Relaxed structures from a DFT study of these cases:
- bis(ethylcyclopentadienyl)ruthenium adsorbed on a full inhibitor layer of (dimethylamino)trimethylsilane (bound by SiMe3(NMe2) + H* → SiC3H9* + C2H7N; 2.7 per nm²) on amorphous MoO3 with 4.1 OH per nm² (a model of molybdenum's native oxide)
- the reaction Ru(EtCp)2 → C14H17Ru* + H* (by C-H scission, and then H2O leaves to the gas; Ru(EtCp)2 = bis(ethylcyclopentadienyl)ruthenium) at a full inhibitor layer of (dimethylamino)trimethylsilane (bound by SiMe3(NMe2) + H* → SiC3H9* + C2H7N; 2.7 per nm²) on amorphous MoO3 with 4.1 OH per nm² (a model of molybdenum's native oxide)
- the reaction O-H* + Ru(EtCp)2 → O-Ru(EtCp)* + EtCpH (Ru(EtCp)2 = bis(ethylcyclopentadienyl)ruthenium) at a full inhibitor layer of (dimethylamino)trimethylsilane (bound by SiMe3(NMe2) + H* → SiC3H9* + C2H7N; 2.7 per nm²) on amorphous MoO3 with 4.1 OH per nm² (a model of molybdenum's native oxide)
- the reaction O-[C3H9Si]* + Ru(EtCp)2 → O-Ru(EtCp)* + [C3H9Si]EtCp (Ru(EtCp)2 = bis(ethylcyclopentadienyl)ruthenium) at a full inhibitor layer of (dimethylamino)trimethylsilane (bound by SiMe3(NMe2) + H* → SiC3H9* + C2H7N; 2.7 per nm²) on amorphous MoO3 with 4.1 OH per nm² (a model of molybdenum's native oxide)
- bis(ethylcyclopentadienyl)ruthenium adsorbed on a full inhibitor layer of (dimethylamino)trimethylsilane (bound by SiMe3(NMe2) + H* → SiC3H9* + C2H7N; 2.7 per nm²), less one molecule per cell, on amorphous MoO3 with 4.1 OH per nm² (a model of molybdenum's native oxide)
- the reaction Ru(EtCp)2 → C14H17Ru* + H* (by C-H scission; Ru(EtCp)2 = bis(ethylcyclopentadienyl)ruthenium) at a full inhibitor layer of (dimethylamino)trimethylsilane (bound by SiMe3(NMe2) + H* → SiC3H9* + C2H7N; 2.7 per nm²), less one molecule per cell, on amorphous MoO3 with 4.1 OH per nm² (a model of molybdenum's native oxide)
- the reaction O-H* + Ru(EtCp)2 → O-Ru(EtCp)* + EtCpH (Ru(EtCp)2 = bis(ethylcyclopentadienyl)ruthenium) at a full inhibitor layer of (dimethylamino)trimethylsilane (bound by SiMe3(NMe2) + H* → SiC3H9* + C2H7N; 2.7 per nm²), less one molecule per cell, on amorphous MoO3 with 4.1 OH per nm² (a model of molybdenum's native oxide)
- the reaction O-[C3H9Si]* + Ru(EtCp)2 → O-Ru(EtCp)* + [C3H9Si]EtCp (Ru(EtCp)2 = bis(ethylcyclopentadienyl)ruthenium) at a full inhibitor layer of (dimethylamino)trimethylsilane (bound by SiMe3(NMe2) + H* → SiC3H9* + C2H7N; 2.7 per nm²), less one molecule per cell, on amorphous MoO3 with 4.1 OH per nm² (a model of molybdenum's native oxide)

They can include metastable forms and reference structures, such as a clean host or a free molecule. Learned potentials proposed many of the starting structures, and made any amorphous part.

A slab (C23H48Mo24O75RuSi3), relaxed in r2SCAN+rVV10 with the first 43 atoms held:
174
Lattice="13 0 0 -6.5 11.2583 0 0 0 32.5" pbc="T T F"
O -2.151 4.494 6
O -0.95 9.185 7.229
O 8.567 1.091 7.396
Mo -2.117 4.834 7.626
O -1.539 6.527 7.747
O 6.435 5.624 7.984
O 9.152 5.327 8.115
O -0.499 4.087 8.322
O 10.257 3.019 8.43
O 5.813 8.746 8.506
O 2.169 2.164 8.592
O 3.189 4.625 8.637
Mo -1.074 8.255 8.609
O 0.763 7.199 8.722
Mo 8.963 1.84 8.828
O 2.924 8.847 8.979
O 7.749 3.328 9.081
Mo 7.602 5.463 9.164
O -2.623 8.65 9.317
O 4.824 2.537 9.488
Mo 2.947 3.269 9.6
O 0.022 9.267 9.84
O 9.829 0.616 9.915
O -0.38 1.605 9.937
O 7.693 7.056 9.885
Mo 1.635 8.255 9.87
Mo -0.291 3.282 9.985
O -5.095 9.765 10.029
O 7.378 1.193 10.089
Mo 6.277 8.704 10.109
O -2.503 11.09 10.23
Mo 6.331 2.698 10.397
O 1.331 3.843 10.587
O 6.424 4.612 10.554
O -1.199 6.78 10.633
O 5.244 7.024 10.683
O 5.21 9.742 10.908
Mo -3.538 9.984 10.949
O 9.081 5.018 10.977
O -1.529 3.874 11.064
O 2.178 7.141 11.236
O 3.85 4.557 11.278
O 2.118 9.838 11.312
O 2.998 2.057 11.504
Mo 9.021 0.258 11.629
O 9.063 2.463 11.723
Mo 4.889 5.771 11.883
O -2.655 8.629 12.012
O 5.971 2.427 12.052
Mo -1.482 7.247 12.249
Mo 9.65 4.053 12.307
O 7.416 8.219 12.298
O -4.091 10.885 12.36
O 10.343 0.213 12.644
O 0.182 7.76 12.744
O 7.566 0.536 12.877
O 6.099 5.093 13.023
O -2.144 5.793 12.974
O 3.925 6.704 13.091
Mo 2.749 1.697 13.187
O 0.854 2.029 13.238
Mo 1.998 7.168 13.214
O 11.1 3.102 13.498
O 4.56 0.758 13.647
O 8.577 4.426 13.627
O 3.318 3.085 13.942
Mo 6.294 1.205 14.008
O 1.521 5.766 14.014
Mo 7.269 8.404 14.012
O 2.257 8.431 14.345
O 5.992 9.586 14.31
Mo -0.548 2.408 14.42
O -1.703 8.07 14.51
O 6.526 2.859 14.659
O 6.936 6.821 14.762
H 2.951 9.719 14.849
Mo 6.572 4.832 14.885
O -4.225 8.898 14.866
O 2.221 0.668 14.987
H -2.128 10.823 15.112
O 3.497 10.499 15.178
O 11.98 0.954 15.278
O 6.584 0.245 15.368
O -0.011 3.531 15.581
O 5.141 4.986 15.709
Mo -2.521 8.354 15.965
O -2.367 10.424 15.973
O 10.252 3.729 16.15
Mo 5.041 10.174 16.097
O 7.799 4.772 16.342
O -3.245 6.659 16.368
O 4.858 8.544 16.432
H 1.372 9.743 16.501
Mo -4.306 10.986 16.49
H 9.138 1.461 16.603
O 6.969 10.439 16.602
H 1.842 8.085 16.892
Mo 9.482 4.945 17.013
H -0.791 4.807 17.131
H 7.091 7.228 17.31
O -1.178 8.066 17.309
C 1.51 9.034 17.318
O -3.799 9.251 17.48
H -1.146 6.272 17.584
O 2.394 0.866 17.708
C 8.9 1.355 17.663
O -1.37 5.324 17.722
O 4.592 10.896 17.716
H 8.114 0.604 17.755
H -0.902 2.441 17.781
H 6.437 2.867 17.782
H 8.489 2.298 18.018
H 2.316 9.404 17.958
H -0.839 11.15 17.993
H 4.017 3.265 18.169
H 6.123 4.53 18.208
Si -0.051 8.832 18.286
C 7.044 7.51 18.363
H 6.07 7.977 18.519
Si 10.409 0.867 18.624
C 6.115 3.514 18.608
C 11.712 2.181 18.77
O 8.981 4.817 18.829
C -0.725 10.477 18.847
Si -4.578 8.663 18.858
C 4.698 3.13 19.01
H 7.08 6.597 18.962
H -1.668 3.092 19.239
H 4.633 2.082 19.311
H -2.62 7.179 19.277
H -1.698 10.387 19.334
H -6.044 10.62 19.276
H -0.447 1.82 19.368
H 0.68 6.729 19.375
H -0.033 10.944 19.556
C 7.11 3.426 19.724
C 0.304 7.694 19.725
H 4.349 3.747 19.841
C 8.394 4.083 19.801
C -5.241 10.117 19.82
C -3.296 7.779 19.885
H -4.464 10.854 20.032
H 2.803 10.523 20.147
C 10.014 0.085 20.265
H 1.092 8.141 20.339
H -0.555 7.507 20.369
H -2.692 8.487 20.456
H 4.849 6.298 20.624
H -3.786 7.094 20.583
H 4.42 10.943 20.726
H 7.35 9.776 20.776
H 9.576 0.813 20.95
C 7.015 2.615 20.903
C 9.038 3.735 21.032
H 6.18 1.979 21.152
H 7.119 7.622 21.216
H 10.018 4.071 21.337
Ru 7.123 4.685 21.512
C 5.481 6.126 21.483
C 8.181 2.814 21.708
C 6.689 6.819 21.791
C 5.259 5.168 22.517
H 4.431 4.478 22.577
H 8.383 2.341 22.657
C 7.23 6.296 23.009
H -3.903 7.293 22.988
C 6.334 5.272 23.454
C 8.444 6.807 23.718
H 9.54 4.945 23.791
H 6.45 4.671 24.343
H 8.134 7.592 24.419
C 9.222 5.736 24.473
H -2.894 6.16 24.951
H 8.613 5.277 25.255

A slab (C23H46Mo24O74RuSi3), relaxed in r2SCAN+rVV10 with the first 43 atoms held:
171
Lattice="13 0 0 -6.5 11.2583 0 0 0 32.5" pbc="T T F"
O -2.151 4.494 6
O -0.95 9.185 7.229
O 8.567 1.091 7.396
Mo -2.117 4.834 7.626
O -1.539 6.527 7.747
O 6.435 5.624 7.984
O 9.152 5.327 8.115
O -0.499 4.087 8.322
O 10.257 3.019 8.43
O 5.813 8.746 8.506
O 2.169 2.164 8.592
O 3.189 4.625 8.637
Mo -1.074 8.255 8.609
O 0.763 7.199 8.722
Mo 8.963 1.84 8.828
O 2.924 8.847 8.979
O 7.749 3.328 9.081
Mo 7.602 5.463 9.164
O -2.623 8.65 9.317
O 4.824 2.537 9.488
Mo 2.947 3.269 9.6
O 0.022 9.267 9.84
O 9.829 0.616 9.915
O -0.38 1.605 9.937
O 7.693 7.056 9.885
Mo 1.635 8.255 9.87
Mo -0.291 3.282 9.985
O -5.095 9.765 10.029
O 7.378 1.193 10.089
Mo 6.277 8.704 10.109
O -2.503 11.09 10.23
Mo 6.331 2.698 10.397
O 1.331 3.843 10.587
O 6.424 4.612 10.554
O -1.199 6.78 10.633
O 5.244 7.024 10.683
O 5.21 9.742 10.908
Mo -3.538 9.984 10.949
O 9.081 5.018 10.977
O -1.529 3.874 11.064
O 2.178 7.141 11.236
O 3.85 4.557 11.278
O 2.118 9.838 11.312
O 3.024 2.055 11.461
Mo 9.016 0.258 11.624
O 9.063 2.465 11.714
Mo 4.883 5.774 11.885
O -2.638 8.648 12.031
O 5.964 2.424 12.05
Mo -1.492 7.245 12.248
Mo 9.654 4.048 12.301
O 7.449 8.244 12.335
O -4.09 10.889 12.354
O 10.342 0.229 12.636
O 0.161 7.746 12.784
O 7.551 0.523 12.857
O 0.807 1.976 13.04
O 6.085 5.092 13.032
O -2.174 5.805 12.973
Mo 2.716 1.708 13.138
O 3.914 6.695 13.095
Mo 1.971 7.093 13.218
O 11.069 3.144 13.531
O 8.562 4.419 13.614
O 4.521 0.793 13.661
O 3.224 3.119 13.893
O 1.493 5.627 13.885
Mo 6.282 1.183 13.997
Mo 7.284 8.398 14.053
Mo -0.545 2.308 14.292
O 5.945 9.502 14.353
O 2.203 8.252 14.462
O 6.579 2.817 14.646
O -1.762 8.062 14.643
Mo 6.675 4.803 14.84
O 7.033 6.782 14.779
O 2.092 0.738 14.922
O -4.265 8.976 14.937
H 2.887 9.589 14.874
O 11.9 0.857 15.12
O 3.412 10.41 15.128
H -2.26 10.98 15.063
O 6.559 0.2 15.343
O 0.111 3.314 15.469
O 5.312 4.913 15.781
O -2.462 10.609 15.952
Mo -2.513 8.569 16.072
Mo 4.959 10.212 16.08
O 8.03 4.681 16.273
O 4.825 8.603 16.532
Mo -4.418 11.139 16.484
H 9.33 2.06 16.574
H 1.471 9.921 16.598
O 6.881 10.547 16.608
O -2.256 4.319 16.836
O -3.299 6.925 16.792
H 1.801 8.242 17.03
Mo 9.396 5.217 17.27
H 8.239 0.956 17.413
H 7.082 7.373 17.418
O -1.188 8.488 17.39
C 1.551 9.226 17.433
O -3.857 9.495 17.55
O 2.245 1.081 17.646
C 9 1.727 17.561
O 4.485 11.043 17.641
H -0.723 2.558 17.886
H 6.426 3.078 17.924
H 5.742 0.227 17.984
H 8.513 2.558 18.076
H 2.381 9.543 18.069
H 4.009 3.575 18.182
H 6.154 4.763 18.298
Si -0.035 9.165 18.379
C 7.028 7.695 18.461
Si 10.417 1.06 18.557
H 6.04 8.141 18.589
C 6.091 3.756 18.719
C -1.176 2.24 18.827
Si -4.628 8.905 18.924
C -0.631 10.864 18.874
C 4.641 3.433 19.058
O 8.919 5.052 19.068
H 7.077 6.811 19.103
H -1.522 3.137 19.347
H -6.185 10.792 19.281
H -0.401 1.776 19.442
H 4.527 2.395 19.377
H -2.594 7.549 19.378
H -1.595 10.819 19.388
H 6.585 0.1 19.537
H 0.4 7.026 19.528
C -5.363 10.349 19.847
C 7.027 3.653 19.882
H 4.278 4.08 19.86
C 0.223 8.053 19.858
C 8.31 4.299 20.017
C -3.319 8.098 19.979
H 2.566 10.84 20.024
H -4.624 11.13 20.037
C 9.859 0.318 20.171
H 1.12 8.38 20.393
H -0.604 8.046 20.567
H -2.77 8.848 20.552
H 4.804 6.571 20.737
H -3.771 7.389 20.679
H 4.194 11.08 20.672
H 9.476 1.094 20.836
H -5.761 10.018 20.81
C 6.886 2.832 21.048
H 6.038 2.199 21.262
C 8.922 3.921 21.254
H 7.108 7.827 21.353
H 9.896 4.239 21.592
C 5.415 6.389 21.608
Ru 7.013 4.902 21.68
C 8.031 3.004 21.889
C 6.639 7.047 21.929
C 5.145 5.449 22.648
H 4.295 4.787 22.7
H 8.2 2.512 22.835
H -3.948 7.428 23.149
C 7.141 6.521 23.162
C 6.206 5.531 23.603
C 8.364 6.998 23.882
H 9.359 5.086 24.044
H 6.289 4.936 24.5
H 8.076 7.82 24.549
C 9.073 5.919 24.689
H -3.028 6.315 25.163
H 8.431 5.524 25.479
